{"formula": "diamond cubic Si", "case": "B_Si-H_i associate, charge 0, atom: B with 1 H at 1.34 Å and 3 Si at 2.07 Å, part of the defect", "xc": "PBEsol ΔSCF on r2SCAN geometries", "remark": "such values missed their lab check, which had only other elements; one k-point can split like atoms by about 0.3 eV; less sure, as charge may have moved towards the hole", "B 1s core-level binding energy shift relative to substitutional B on the Si site in charge state -1 [eV]": 0.84}
{"formula": "zinc-blende BN", "case": "C_B, charge -1, atom: B with 3 N at 1.54 Å and 1 C at 1.61 Å, 1.6 Å from the defect", "xc": "HSE06 ΔSCF on r2SCAN geometries", "remark": "such values missed their lab check, which had only other elements", "B 1s core-level shift relative to the perfect crystal [eV]": -1.38}
{"formula": "amorphous SiO2 surface at a coverage of 4.1 OH per nm²", "case": "B atom (in BH2; bonded to 2 H, and to O of the surface) of reacted BH3 (split into BH2 (on O) and H (on Si)), surface concentration Γ = 0.69 nm⁻²", "xc": "r2SCAN ΔSCF on r2SCAN+rVV10 geometries", "remark": "not checked against measurements; one small patch, and a learned potential made the glass; the surface is metastable, as it has a lower form; other products may be lower", "B 1s binding energy shift relative to B bonded to 3 H in gas-phase BH3 [eV]": -0.52, "initial-state term of ΔEB(B 1s) relative to B attached to 3 H in BH3 gas [eV]": 1.22, "B 1s core-level shift minus its initial-state part, relative to B bonded to 3 H in gas-phase BH3 [eV]": -1.74}
{"formula": "β-Si3N4(0001) with 6.0 NH2 and 6.0 NH per nm²", "case": "B atom (in B2H5; bonded to 3 H and B, and to N of the surface; one of 2 alike) of the adsorbed product of the step N-H* + B2H6 → N-B2H5* + H2, coverage 0.67 per nm²", "xc": "r2SCAN ΔSCF on r2SCAN+rVV10 geometries", "remark": "not checked against measurements; the product may have lower forms", "B 1s core-electron binding energy shift (ΔCEBE) relative to B bound to 4 H and B in an isolated B2H6 molecule [eV]": -3.13, "initial-state B 1s CLS vs. B with 4 H and one B as nearest neighbors in B2H6 vapor [eV]": -1.54, "B 1s BE shift due to final-state effects (ref. B bound to 4 H and B in B2H6 vapour) [eV]": -1.59}